When the Hf2TiN(010) surface (Cmmm) is calculated with r2SCAN, the work function is 3.40 eV.
We ran r2SCAN on the (113) surface of TiNb4Mo3 (P4/mmm) and found that its work function is 3.85 eV.
When the Sc2Ni3Be(0001) surface (R-3m) (no spin) is calculated with r2SCAN, the work function is 3.03 eV.
When the YBC(11-1) surface (C2/m) is calculated with r2SCAN, the work function is 3.00 eV.
When the Tb3P2S(105) surface (Immm) is calculated with r2SCAN, the work function is 2.99 eV.
We ran PBEsol on the Ti6AuIn(221) surface (Pm-3) and found that its work function is 3.74 eV.
We ran r2SCAN on the (110) surface of La2Cu4Zn5 (Fmmm) and found that its work function is 3.41 eV.
We ran r2SCAN on the Pr2CuSi2(10-1) surface (C2/m) and found that its work function is 3.00 eV.
We ran r2SCAN on the HfP(100) surface (Fm-3m) and found that its work function is 3.69 eV.
We ran r2SCAN on the (221) surface of CaPb3 (Pm-3m) and found that its work function is 3.52 eV.
We ran r²SCAN+rVV10 on the (001) surface of La4Zn2O (I4/mmm) and found that its work function is 2.22 eV.
We ran r2SCAN on the (10-11) surface of ScFe6Ge6 (P6/mmm) and found that its work function is 4.61 eV.
We ran r²SCAN+rVV10 on the Sr2Au9Zn3(021) surface (C222) and found that its work function is 3.87 eV.
We ran r2SCAN on the ScNiAl2(041) surface (Cmcm) (no spin) and found that its work function is 3.92 eV.
When the (110) surface of Nb2CuSi2 (Immm) is calculated with r²SCAN+rVV10, the work function is 4.52 eV.
When the Ba2CaSn2N2(10-1) surface (P2_1/m) is calculated with r2SCAN, the work function is 2.11 eV.
We ran r2SCAN on the Ta2Nb3Mo2(10-10) surface (R-3m) and found that its work function is 3.83 eV.
We ran r2SCAN on the (01-15) surface of Y3N2 (R-3m) and found that its work function is 2.56 eV.
When the (105) surface of Y4ZrRh5 (P4/mmm) is calculated with r2SCAN, the work function is 3.67 eV.
We ran r2SCAN on the Mn4RuGa5(100) surface (P4/m) and found that its work function is 4.37 eV.
When the (100) surface of NbMo5 (Cmmm) is calculated with r²SCAN+rVV10, the work function is 4.60 eV.
We ran r2SCAN on the Tc5Si(11-2) surface (C2/m) and found that its work function is 4.81 eV.
When the β-MnB(211) surface is calculated with r2SCAN, the work function is 4.54 eV.
When the Sc6FeAs2(10-10) surface (P-62m) is calculated with r²SCAN+rVV10, the work function is 3.23 eV.